Calculated properties

Q: What does HSE06 give for a complex of a Ga substitutional on Al and a Si substitutional on Al in 2H-AlN (global-minimum configuration found for each charge state) (remark: not checked against measurements)?
A: The lowest diagonal component of the elastic dipole tensor in its principal axes, for charge state +1 and a Fermi level at the valence band edge (positive if it swells the crystal) is -6.1 eV, the median eigenvalue of P<sub>ij</sub> for q = +1 and E<sub>F</sub> = E<sub>v</sub> (positive = lattice expansion) is -5.8 eV and the highest principal component of the elastic dipole tensor, P<sub>max</sub> (charge state +1, Fermi level at the valence band maximum, positive for expansion of the host) is 4.8 eV.

Task: estimate the r²SCAN+rVV10 result for (0001)-oriented wurtzite AlN between shorted (110)-oriented tungsten electrodes (8 cation planes thick, bcc W strained to fit the film, abrupt single-domain model, polarized from bottom to top, with one N vacancy in the outermost layer at the bottom interface, one per 42 Å², neutral cell, planes counted from the interface that the polarization points away from) (remark: not checked against measurements).
Answer: out-of-plane polar offset Δz(cation–anion) at cation plane 8 0.64 Å

Task: estimate the rev-vdW-DF2//r²SCAN+rVV10 result for the ligand transfer F* + SiCl3(CH3) → Cl* + SiFCl2(CH3), which hands Cl to a top Sc atom (originally bonded to 5 F) on ScF<sub>3</sub>(100) (5-fold-coordinated site) (cell area 1.62 nm²) (remark: r2SCAN+rVV10 missed its lab check on barriers; a more strongly bound state lies off this path; the barrier may be largely the molecule's release from another site).
Answer: effective barrier including desorption, defined as the largest rise from any state to a later state 0.36 eV

Q: What does HSE06 on r²SCAN geometries give for an O atom (bonded to 2 In and 2 Zn; 2.91 Å from the defect) at an O vacancy (charge 0; the missing O was bonded to 3 In; nearest metals In at 1.8 Å, In at 2.0 Å, In at 2.5 Å, Zn at 3.4 Å and Ga at 3.5 Å) in amorphous 2:3:1 indium-gallium-zinc oxide (remark: such values missed their lab check; a learned potential made the glass)?
A: The electric quadrupole coupling constant C_Q of the O-17 nucleus is 2.65 MHz.